Computed values

Sr2CuO2(CO3) [I4/m] by r²SCAN and HSE06 -> static permittivity 12
Fe(TeO3)F [P21/c] by r²SCAN+U and HSE06 -> static permittivity 13
Ge1 La1 O5 Sc1 [C2/c] by r2SCAN -> static permittivity 21
CuAuF6 [R-3] by r²SCAN and HSE06 -> static permittivity 15
Co1 F1 O4 S1 [P-1] by r²SCAN+U and HSE06 -> static permittivity 10
F6 Sn1 Zn1 [R-3] by r2SCAN -> static permittivity 6
Cd8 Se1 Te7 [F-43m] by r²SCAN and r²SCAN+rVV10 -> static permittivity 10
F6 Ir1 K2 [P-3m1] by r²SCAN and HSE06 -> static permittivity 6